First-principles data

TiZrMo4 in F-43m | r2SCAN | density of states N(E) averaged over approximately E_F ± 0.2 eV: 0.533 states/eV per atom
ZnTiO3 in Cmc21, orthorhombic, -1.5% axial strain in the [010] direction | optB86b-vdW | mean atomic volume: 10.6 Å³ per atom
VCrB2 in Amm2, orthorhombic | r2SCAN (remark: without LO-TO splitting) | highest optical phonon frequency at Γ: 808 cm^-1
HfNb3PdIn in P1, triclinic | PBEsol | heat of formation: -0.20 eV atom⁻¹
Ni6In2C in Fm-3m, cubic | r2SCAN | ρ: 9.277 g/cm3 | mean nearest-neighbor separation: 2.066 Å | cell parameter a: 7.519 Å | average nearest-neighbor distance at the 12-coordinate In site: 2.659 Å
CaTl2SiSe4 in I-42m | PET-OMat-S (machine-learned potential) | heat of formation: -0.82 eV atom⁻¹
KLaSn2O6 in C2/m, monoclinic | r2SCAN (remark: without LO-TO splitting) | highest optical phonon frequency at Γ: 745 cm^-1
LaFeGe in I41md, tetragonal | optB86b-vdW (remark: not the ground state) | net magnetization: 0.66 Bohr magnetons per atom